Computed values

4H-SiC [P63mc], Ga on Si's site next to vanadium (V, which isn't a vacancy) on Si's site, on the hexagonal site of Si and the quasi-cubic site of Si, net spin 1 μB at charge -1 and 2 μB at charge -2; HSE06 + one-dimensional multiphonon theory (remark: the pair isn't bound at some charges; such values missed their lab check badly, and real capture can be far faster); σ_n (direct multiphonon, 300 K, q = -1): 3.1e-18 cm²; σ_n (direct multiphonon, 150 K, q = -1): 8.9e-19 cm²; σ_n (direct multiphonon, 450 K, q = -1): 5.4e-18 cm²; electron capture coefficient C_n at room temperature by direct multiphonon capture, initial charge state -1: 6.1e-11 cm³/s; E_a of the electron capture cross section around 300 K, defect initially in charge state -1: 0.04 eV
wurtzite gallium(III) nitride [No. 186], arsenic–arsenic defect pair (AsN–AsN), total spin moment of 1 μB in the +1 charge state and 0 μB in the 0 charge state; r2SCAN + one-dimensional multiphonon theory with HSE06 coupling (remark: other routes probably dominate; such values missed their lab check badly, and real capture can be far faster); σ_n (direct multiphonon, 300 K, q = +1): 2.2e-21 cm²
monoclinic ZrO2 [P21/c], Au on Zr's site, net spin 1 μB at charge -2 and 0 μB at charge -3, in a metastable form at charge -3; DD-r2SCAN + one-dimensional multiphonon theory with HSE06 coupling (remark: depends on where the coupling is taken; such values missed their lab check badly, and real capture can be far faster); σ_n (direct multiphonon, 300 K, q = -2): 1.2e-18 cm²
baddeleyite-type hafnia, hydrogen–tin defect pair (H_i–Sn_Hf), total spin moment of 1 μB in the 0 charge state and 0 μB in the -1 charge state, with a metastable structure in the -1 charge state; r2SCAN + one-dimensional multiphonon theory with HSE06 coupling (remark: one charge is never the lowest (negative U); such values missed their lab check badly, and real capture can be far faster); σ_n (direct multiphonon, 300 K, q = 0): 1.3e-14 cm²
cubic boron nitride, nickel on the boron site (NiB), total spin moment of 2 μB in the +1 charge state and 3 μB in the 0 charge state; DD-r2SCAN + one-dimensional multiphonon theory with HSE06 coupling (remark: from an extrapolated curve; such values missed their lab check badly, and real capture can be far faster); hole capture cross section by direct multiphonon emission at room temperature for the defect in charge state 0: 1.3e-14 cm²
zinc-blende gallium(III) arsenide, silver on the gallium site (AgGa), total spin moment of 1 μB in the -1 charge state and 0 μB in the -2 charge state; HSE06 + one-dimensional multiphonon theory (remark: from an extrapolated curve; other routes probably dominate; such values missed their lab check badly, and real capture can be far faster); hole capture cross section by direct multiphonon emission at room temperature for the defect in charge state -2: 4.3e-20 cm²; hole capture cross section by direct multiphonon emission at 150 K for the defect in charge state -2: 1.8e-22 cm²; hole capture cross section by direct multiphonon emission at 450 K for the defect in charge state -2: 1.6e-18 cm²; C_p (300 K, direct multiphonon capture, defect charge q = -2 before capture): 6.7e-13 cm³/s; apparent activation energy E_σ for hole capture at charge -2, from the cross-section near 300 K: 0.23 eV
α-aluminum oxide, tantalum on the aluminum site (TaAl), total spin moment of 1 μB in the -3 charge state and 0 μB in the -4 charge state, with a metastable structure in the -3 charge state; HISS + one-dimensional multiphonon theory with HSE06 coupling (remark: one charge is never the lowest (negative U); an unsure charge correction; other routes probably dominate; the repulsion is overstated; such values missed their lab check badly, and real capture can be far faster); σ_n (direct multiphonon, 300 K, q = -3): 2e-23 cm²
zinc-blende ZnSe [F-43m], Ge on Zn's site, net spin 0 μB at charge +2 and 1 μB at charge +1; HSE06 + one-dimensional multiphonon theory (remark: from an extrapolated curve; other routes probably dominate; such values missed their lab check badly, and real capture can be far faster); σ_n (direct multiphonon, 300 K, q = +2): 4.1e-16 cm²; σ_n (direct multiphonon, 150 K, q = +2): 1.9e-17 cm²; σ_n (direct multiphonon, 450 K, q = +2): 2.4e-15 cm²; electron capture coefficient C_n at room temperature by direct multiphonon capture, initial charge state +2: 1.3e-08 cm³/s; E_a of the electron capture cross section around 300 K, defect initially in charge state +2: 0.12 eV
tetragonal STO [No. 140], iridium on the titanium site (IrTi), total spin moment of 3 μB in the +2 charge state and 2 μB in the +1 charge state; HISS + one-dimensional multiphonon theory with HSE06 coupling (remark: depends on the cell's size; may include a distortion of the host itself; from an extrapolated curve; other routes probably dominate; such values missed their lab check badly, and real capture can be far faster); σ_n (direct multiphonon, 300 K, q = +2): 1.1e-20 cm²
diamond cubic Si [Fd-3m], Bi on Si's site next to interstitial N, net spin 1 μB at charge +1 and 0 μB at charge 0; HISS + one-dimensional multiphonon theory with HSE06 coupling (remark: from an extrapolated curve; such values missed their lab check badly, and real capture can be far faster); hole capture cross section by direct multiphonon emission at room temperature for the defect in charge state 0: 7.9e-15 cm²
c-indium(III) oxide, vacancy–tin defect pair (VIn–SnIn), 6-fold O-coordinated In site (mean distance 2.18 Å) and 6-fold O-coordinated In site (mean distance 2.19 Å), total magnetic moment 1 μB for q = +1 and 0 μB for q = 0; HISS + one-dimensional multiphonon theory with HSE06 coupling (remark: one charge is never the lowest (negative U); other routes probably dominate; such values missed their lab check badly, and real capture can be far faster); σ_n (direct multiphonon, 300 K, q = +1): 2.4e-17 cm²
HfZrO4 [Pc], C on O's site next to interstitial H, on the O site with 2 Hf + 2 Zr neighbours at a mean 2.19 Å, net spin 1 μB at charge -2 and 0 μB at charge -3, in a metastable form at charge -2; HSE06 + one-dimensional multiphonon theory (remark: one charge is never the lowest (negative U); the host also self-traps holes; from an extrapolated curve; other routes probably dominate; such values missed their lab check badly, and real capture can be far faster); hole capture cross section by direct multiphonon emission at room temperature for the defect in charge state -3: 1.7e-24 cm²; hole capture cross section by direct multiphonon emission at 450 K for the defect in charge state -3: 2.4e-23 cm²; C_p (300 K, direct multiphonon capture, defect charge q = -3 before capture): 1.3e-17 cm³/s; apparent activation energy E_σ for hole capture at charge -3, from the cross-section near 300 K: 0.13 eV
beta-gallium(III) oxide, hydrogen–carbon defect pair (H_i–C_O), O site with 3 Ga ligands, mean bond length 1.91 Å, net spin moment 0 μB when the charge is +3 and 1 μB when it is +2, metastable geometry at charge +3; HISS + one-dimensional multiphonon theory with HSE06 coupling (remark: it has rearranged away from the named sites; one charge is never the lowest (negative U); the host also self-traps holes; the repulsion is overstated; such values missed their lab check badly, and real capture can be far faster); hole capture cross section by direct multiphonon emission at room temperature for the defect in charge state +2: 3.5e-24 cm²
cubic Y2O3 [Ia-3], substitutional Mn impurity at the Y site, on the Y site with 6 O neighbours at a mean 2.28 Å, net spin 3 μB at charge +1 and 4 μB at charge 0; HISS + one-dimensional multiphonon theory with HSE06 coupling (remark: from an extrapolated curve; other routes probably dominate; depends on where the coupling is taken; such values missed their lab check badly, and real capture can be far faster); σ_n (direct multiphonon, 300 K, q = +1): 2.1e-22 cm²
zinc-blende CdTe [F-43m], Zr on Cd's site, net spin 0 μB at charge +2 and 1 μB at charge +1; HSE06 + one-dimensional multiphonon theory (remark: other routes probably dominate; such values missed their lab check badly, and real capture can be far faster); σ_n (direct multiphonon, 300 K, q = +2): 4.5e-23 cm²; σ_n (direct multiphonon, 150 K, q = +2): 1.8e-24 cm²; σ_n (direct multiphonon, 450 K, q = +2): 1.6e-22 cm²; electron capture coefficient C_n at room temperature by direct multiphonon capture, initial charge state +2: 1.7e-15 cm³/s; E_a of the electron capture cross section around 300 K, defect initially in charge state +2: 0.10 eV
CaF2 [Fm-3m], Y on Ca's site, net spin 0 μB at charge +1 and 1 μB at charge 0; DD-r2SCAN + one-dimensional multiphonon theory with HSE06 coupling (remark: one charge is never the lowest (negative U); from an extrapolated curve; other routes probably dominate; near or past the s-wave limit, so it only shows fast capture; such values missed their lab check badly, and real capture can be far faster); σ_n (direct multiphonon, 300 K, q = +1): 1.3e-12 cm²
quartz (silicon dioxide) [No. 154], hydrogen–germanium defect pair (H_i–Ge_Si), total spin moment of 1 μB in the 0 charge state and 0 μB in the -1 charge state; r2SCAN + one-dimensional multiphonon theory with HSE06 coupling (remark: it has rearranged away from the named sites; one charge is never the lowest (negative U); such values missed their lab check badly, and real capture can be far faster); σ_n (direct multiphonon, 300 K, q = 0): 3.7e-17 cm²
carbon (C) [No. 227], oxygen–beryllium defect pair (OC–BeC), total spin moment of 1 μB in the -1 charge state and 0 μB in the -2 charge state; r2SCAN + one-dimensional multiphonon theory with HSE06 coupling (remark: such values missed their lab check badly, and real capture can be far faster); σ_n (direct multiphonon, 300 K, q = -1): 1.3e-18 cm²
InGaZnO4 [P2/m], Mg on Zn's site next to N on O's site, with its cations ordered, on the O site with 2 Ga + 2 Zn neighbours at a mean 1.99 Å, net spin 2 μB at charge +3 and 1 μB at charge +2, in a metastable form at charge +3; DD-r2SCAN + one-dimensional multiphonon theory with HSE06 coupling (remark: one charge is never the lowest (negative U); the pair isn't bound at some charges; the repulsion is overstated; such values missed their lab check badly, and real capture can be far faster); hole capture cross section by direct multiphonon emission at room temperature for the defect in charge state +2: 8.4e-23 cm²
beta-silicon nitride, phosphorus–phosphorus defect pair (PSi–PSi), total spin moment of 1 μB in the +1 charge state and 0 μB in the 0 charge state, with a metastable structure in the +1 charge state; HISS + one-dimensional multiphonon theory with HSE06 coupling (remark: it has rearranged away from the named sites; one charge is never the lowest (negative U); from an extrapolated curve; such values missed their lab check badly, and real capture can be far faster); hole capture cross section by direct multiphonon emission at room temperature for the defect in charge state 0: 1.2e-17 cm²
anatase TiO2 [I41/amd], Co on Ti's site, net spin 3 μB at charge 0 and 4 μB at charge -1, in a metastable form at charge 0; r2SCAN + one-dimensional multiphonon theory with HSE06 coupling (remark: the same atoms are lower as another defect; a lower electronic state was found; the carrier changes its orbital on the way; other routes probably dominate; depends on where the coupling is taken; such values missed their lab check badly, and real capture can be far faster); σ_n (direct multiphonon, 300 K, q = 0): 3.9e-18 cm²
disilicon dinitride oxide (Si2N2O) [No. 36], nickel on the silicon site (NiSi), total spin moment of 4 μB in the 0 charge state and 3 μB in the -1 charge state; HISS + one-dimensional multiphonon theory with HSE06 coupling (remark: the spin is unsure; from an extrapolated curve; near or past the s-wave limit, so it only shows fast capture; such values missed their lab check badly, and real capture can be far faster); hole capture cross section by direct multiphonon emission at room temperature for the defect in charge state -1: 2e-14 cm²
diamond-cubic germanium [No. 227], indium–aluminum defect pair (InGe–AlGe), total spin moment of 1 μB in the -1 charge state and 0 μB in the -2 charge state; HSE06 + one-dimensional multiphonon theory (remark: the pair isn't bound at some charges; such values missed their lab check badly, and real capture can be far faster); σ_n (direct multiphonon, 300 K, q = -1): 2e-17 cm²; σ_n (direct multiphonon, 150 K, q = -1): 4.8e-18 cm²; σ_n (direct multiphonon, 450 K, q = -1): 3.2e-17 cm²; electron capture coefficient C_n at room temperature by direct multiphonon capture, initial charge state -1: 5e-10 cm³/s; E_a of the electron capture cross section around 300 K, defect initially in charge state -1: 0.04 eV
rutile germania, iridium on the germanium site (IrGe), total spin moment of 2 μB in the +1 charge state and 1 μB in the 0 charge state; DD-r2SCAN + one-dimensional multiphonon theory with HSE06 coupling (remark: other routes probably dominate; depends on where the coupling is taken; such values missed their lab check badly, and real capture can be far faster); hole capture cross section by direct multiphonon emission at room temperature for the defect in charge state 0: 1.6e-22 cm²